{"formula": "Cs3RbBr2I2", "sg": "R-3m", "case": "S substituting for I, 1 in 8", "xc": "PBEsol", "calculated maximum bandgap in the neighbourhood of the Fermi energy [eV]": 3.237, "calculated E_LUMO − E_HOMO [eV]": 0.000}
{"formula": "Al2CO", "sg": "P-6m2", "case": "(11-20) surface, 5.2 Å film", "xc": "r2SCAN+rVV10", "calculated band-gap energy [eV]": 2.12}
{"formula": "zirconium tin sulfide (ZrSnS₄)", "sg": "P2/m", "case": "ultrathin sheet, 3 layers", "xc": "r2SCAN+rVV10", "E_vac − E_CBM [eV]": 6.41}
{"formula": "platinum telluride (Pt₂Te₃)", "sg": "C2/m", "case": "neutral Te-on-Pt antisite defect (next to 3 Pt and 3 Te), 30-atom cell", "xc": "PBE+D3(BJ)", "avg. 1NN radial relaxation around the defect (+ outward, − inward) [angstrom]": 0.180, "maximum displacement of a host atom from its unrelaxed position [angstrom]": 0.304}